DFT results

[MACE-MPA-0 (machine-learned potential)] NiZnS4 (nickel zinc sulfide) (P21/c), (0 1 0) face, 11.4 Å film: surface energy = 0.23 J/m2